Calculated properties

[r2SCAN+rVV10] BaAuSbTe3 in P2_1/m, monoclinic: C46 = 0.1 GPa
[r2SCAN+rVV10] C10H12ClN3O in P-1: C44 = 8.0 GPa, C55 = 6.4 GPa, C66 = 1.9 GPa, C14 = 1.1 GPa, C15 = 2.1 GPa, C16 = 1.3 GPa
[r2SCAN+U] Rb3V3O8 in P-3m1, trigonal: C11 = 144 GPa, C12 = 60.3 GPa, C13 = 25.1 GPa, C33 = 78.6 GPa, C44 = 17.1 GPa, C14 = -5.1 GPa
[DFT-r2SCAN] PdPtGe2 in P21/m: C44 = 66.9 GPa, C55 = 85.3 GPa, C66 = 68.5 GPa, C15 = 1.3 GPa, C25 = 4.5 GPa, C35 = 2.0 GPa
[r2SCAN+rVV10] La8GeAs3Se4 in R-3m: C11 = 125 GPa, C12 = 37.9 GPa, C13 = 53.1 GPa, C33 = 104 GPa, C44 = 58.5 GPa, C14 = -22.3 GPa
[DFT-r2SCAN] MgAuO2 in P-1, triclinic: C45 = -25.6 GPa, C46 = -15.9 GPa, C56 = 22.9 GPa
[DFT-r2SCAN] Ca2PdSn3 in Cm, monoclinic: C46 = 0.2 GPa
[r2SCAN+rVV10] CaYAuTe2Se in Cmcm, orthorhombic: C11 = 93.9 GPa, C12 = 35.1 GPa, C13 = 28.5 GPa, C22 = 86.3 GPa, C23 = 37.1 GPa, C33 = 85.0 GPa
[DFT-r2SCAN] Ca3Cu2Al4 in C2/m, monoclinic: C11 = 70.4 GPa, C12 = 37.9 GPa, C13 = 32.5 GPa, C22 = 124 GPa, C23 = 37.0 GPa, C33 = 85.9 GPa
[r2SCAN+rVV10] C18H22N4O8 in P-1: C24 = -2.8 GPa, C25 = 0.2 GPa, C26 = 1.5 GPa, C34 = -19.1 GPa, C35 = 3.3 GPa, C36 = 2.3 GPa
[DFT-r2SCAN] GdPt2Sn in P6_3/mmc, hexagonal: C11 = 222 GPa, C12 = 130 GPa, C13 = 89.9 GPa, C33 = 188 GPa, C44 = 52.5 GPa
[r2SCAN+U] Cu2InCrO4 in P-3m1, trigonal: C11 = 219 GPa, C12 = 79.8 GPa, C13 = 117 GPa, C33 = 416 GPa, C44 = 23.7 GPa, C14 = -0.9 GPa